Computed values

Q: What does DFT (r2SCAN) give for an O atom (bonded to 1 In, 2 Ga and 1 Zn; 3.41 Å from the defect) at an O vacancy (charge +2; the missing O was bonded to 3 In and 1 Zn; nearest metals In at 2.2 Å, In at 2.3 Å, In at 2.6 Å, Zn at 2.7 Å and Ga at 3.1 Å) in amorphous InGaZnO4 (cooled at 3 K/ps) (remark: such values missed their lab check; a learned potential made the glass; the sign means little, as η is near 1)?
A: The ¹⁷O quadrupole coupling C_Q (eQV_zz/h) is 2.20 MHz and the quadrupolar asymmetry is 0.92.

Q: What does PBE0-D3(BJ)//ωB97X-D3(BJ) give for the gas-phase dissociative ionization e⁻ + NbCl4(NHMe) → NbCl4⁺ + NHMe + 2 e⁻ (remark: not checked against measurements)?
A: The thermochemical threshold at 0 K is 10.31 eV.

Task: estimate the ωB97X-D3(BJ) result for an intermediate of the gas-phase ligand exchange Rh(C2H4)2(acac) + AlH3 → RhH(C2H4)2 + AlH2(acac) (singlet, with both the old and the new bonds; acac: acetylacetonate).
Answer: Al–O distance (bond formed in the reaction) 1.75 angstrom and Mayer bond order of the new Al–O bond made by the reaction 0.89

Q: What does LAK with a full core hole on r²SCAN geometries give for an O atom (neighbours Ga at 1.83 Å (which has 5 O), Zn at 1.94 Å (5 O), Zn at 2.10 Å (5 O), In at 2.17 Å (6 O)) in amorphous InGaZnO_x (In/Ga/Zn molar ratio 4/1/1) (defect-free, quenched sample 2, 1 eV broadening, energy scale calibrated to ZnO's measured peak) (remark: such values missed their lab check; a learned potential made the glass)?
A: The rising-edge energy at 0.25 Mb in the O K-edge absorption spectrum is 532.07 eV, the normalized first moment of the O K-edge XAS spectrum over 528–548 eV is 539.17 eV, the O K-edge XAS peak position (1st of 3 peaks) is 533.6 eV, the O K-edge XAS peak position (peak 2 of 3) is 535.7 eV and the O K-edge absorption peak energy (3rd of 3 peaks) is 542.0 eV.

Q: What does r²SCAN+rVV10//rev-vdW-DF2 give for cyclo[CH2CH2CH2CH2CH2CH2CH2CH2]* → cyclo[CH2CH2CH2CH2CH2CH2CH2CH]* + H* on Rh(211) (remark: the same calculation in rev-vdW-DF2 missed its lab check; the slab's lower magnetic state isn't used)?
A: The energy barrier for the surface reaction from the adsorbed initial state is 0.51 eV and the saddle-point energy with respect to the gaseous reactant is -0.76 eV.

Task: estimate the HSE06 on r²SCAN+rVV10 geometries result for wurtzite AlN with Ca on 4.17% of the cation sites and O on 4.17% of the anion sites (stress-free, one quasi-random Al46Ca2N46O2 cell) (remark: this method missed its lab check).
Answer: calculated VBM–CBM gap (counting any defect levels) 5.11 eV

Task: estimate the r²SCAN+rVV10 with HSE06 band edges result for Ti in an interstitial position in rhombohedral GeTe (in the growth that favours it most, with chemical potentials relative to the elements of -2.34 eV for Ti) (remark: a lower state may be missing; not checked against measurements).
Answer: formation energy in the +4 charge state with the Fermi level at the valence band maximum 1.93 eV, formation energy in the +3 charge state with the Fermi level at the valence band maximum 1.94 eV, formation energy in the +2 charge state with the Fermi level at the valence band maximum 2.01 eV, formation energy in the +1 charge state with the Fermi level at the valence band maximum 2.48 eV and formation energy with the Fermi level at midgap 2.73 eV

Task: estimate the transition-state theory on rev-vdW-DF2//r²SCAN+rVV10 result for the reaction PhSH → SH* + C6H5* (PhSH = benzenethiol) on clean (111) facet of Cu (0.88 nm² cell, gas at 10 Pa) (remark: this method missed its lab check on sticking probabilities; the product can fall back, so it assumes a further step that takes 1 s; with estimated vibrations).
Answer: log₁₀ of the net reaction rate per surface site (s⁻¹) at 150 °C, side reactions ignored -4.1, log₁₀ of the net reaction rate per surface site (s⁻¹) at 250 °C, side reactions ignored -6.0, log₁₀ of the net reaction rate per surface site (s⁻¹) at 350 °C, side reactions ignored -7.2 and log₁₀ of the net reaction rate per surface site (s⁻¹) at 450 °C, side reactions ignored -8.1